Simulation summary

When LuNbOs2 (P4/mmm) is calculated with r²SCAN, the quadrupole coupling size (Nb) is 8.89 MHz and the highest NQR line (Nb) is 1.48 MHz.
We ran r2SCAN+rVV10 on monoclinic Rb2CuI3 (C2/c, no. 15) and found that its quadrupole coupling size (Cu) is 45.2 MHz and its highest NQR line (Cu) is 22.6 MHz.
When orthorhombic CsAgZnS2 (Cmme, no. 67) is calculated with r2SCAN+rVV10, the quadrupole coupling size (S) is 4.98 MHz and the highest NQR line (S) is 2.49 MHz.
We ran r²SCAN on tetragonal Ir2ZrAl (I4/mmm, no. 139) and found that its quadrupole coupling size (Al) is 1.56 MHz and its highest NQR line (Al) is 0.467 MHz.
We ran r²SCAN on tetragonal Fe2Co5SiB2 (P4/mbm, no. 127) and found that its quadrupole coupling size (B) is 0.317 MHz and its highest NQR line (B) is 0.163 MHz.
We ran r2SCAN+rVV10 on monoclinic C12H15NO8S (P21, no. 4) and found that its quadrupole coupling size (S) is 13.1 MHz and its highest NQR line (S) is 6.62 MHz.
We ran r²SCAN on tetragonal Ni3Ga2Al (P4/mmm, no. 123) and found that its quadrupole coupling size (Al) is 1.54 MHz and its highest NQR line (Al) is 0.463 MHz.
When tetragonal BaCuF4 (I4/mcm, no. 140) is calculated with r2SCAN+U, the quadrupole coupling size (Cu) is 73.6 MHz, the highest NQR line (Cu) is 36.8 MHz, the field gradient Vzz (F) is 8.73 ×10²¹ V/m² and the field gradient's asymmetry (F) is 0.30.
We ran r²SCAN on trigonal SrPtIrO6 (P312, no. 149) and found that its quadrupole coupling size (O) is 5.07 MHz and its highest NQR line (O) is 1.36 MHz.
We ran r²SCAN on BaMnAgAs2 (I-4m2) and found that its quadrupole coupling size (Mn) is 12.1 MHz, its highest NQR line (Mn) is 3.63 MHz, its field gradient Vzz (Ag) is 2.50 ×10²¹ V/m², its field gradient's asymmetry (Ag) is 0.00, its field gradient Vzz (As) is -4.78 ×10²¹ V/m² and its field gradient's asymmetry (As) is 0.36.
We ran r²SCAN on tetragonal TaCoGa2 (P4/mmm, no. 123) and found that its quadrupole coupling size (Co) is 13.2 MHz, its highest NQR line (Co) is 2.83 MHz, its field gradient Vzz (Ga) is -3.40 ×10²¹ V/m², its field gradient's asymmetry (Ga) is 0.00, its quadrupole coupling size (Ga) is 14.1 MHz and its highest NQR line (Ga) is 7.03 MHz.
When rhombohedral CoCr2TiO6 (R3, no. 146) is calculated with r2SCAN+U, the quadrupole coupling size (Ti) is 18.6 MHz and the highest NQR line (Ti) is 3.99 MHz.